tetragonal yttrium oxytelluride (space group I4/mmm) by PBEsol => lattice parameter along the a axis 3.889 Å, c 12.30 Å, D_calc 6.022 g/cc, average nearest-neighbor distance ⟨d_NN⟩ 2.459 Å, shortest O–neighbor distance in the first coordination shell 2.223 Å, longest O bond length in the first coordination shell 2.223 Å
trigonal Cd₂AsCl (space group P3m1), at 1.5 GPa by PBEsol => lattice parameter along the a axis 4.402 Å, c 6.448 Å, D_calc 5.144 g/cc, average nearest-neighbor distance ⟨d_NN⟩ 2.581 Å, shortest Cl–neighbor distance in the first coordination shell 2.718 Å, longest Cl bond length in the first coordination shell 2.859 Å
monoclinic Mn₄Pd₂AlBi (space group Cm) by PBEsol (remark: not the ground state) => lattice parameter along the a axis 8.930 Å, lattice parameter b 3.842 Å, c 7.792 Å, D_calc 9.171 g/cc, average nearest-neighbor distance ⟨d_NN⟩ 2.651 Å, angle between the a and c axes of the conventional cell 115.1 degrees
MgMn2S4 (space group Fd-3m) by LDA => lattice parameter along the a axis 9.750 Å, D_calc 3.761 g/cc, average nearest-neighbor distance ⟨d_NN⟩ 2.309 Å, shortest Mg–neighbor distance in the first coordination shell 2.368 Å, longest Mg bond length in the first coordination shell 2.368 Å
rhombohedral LiZn₃SbO₆ (space group R-3c) by PBEsol => lattice parameter along the a axis 9.133 Å, c 10.61 Å, D_calc 5.468 g/cc, average nearest-neighbor distance ⟨d_NN⟩ 1.979 Å
Ti2RuAl (space group P4/mmm) by PBE => lattice parameter along the a axis 3.156 Å, c 6.167 Å, D_calc 6.050 g/cc, average nearest-neighbor distance ⟨d_NN⟩ 2.690 Å
tetragonal ordered GaP₀.₂₅As₀.₇₅ (space group I-42m) by PBE => lattice parameter along the a axis 5.688 Å, c 11.37 Å, D_calc 4.826 g/cc, average nearest-neighbor distance ⟨d_NN⟩ 2.433 Å
tetragonal Na₂VGeO₅ (space group P4/nmm) by PBE+U => lattice parameter along the a axis 6.675 Å, c 5.270 Å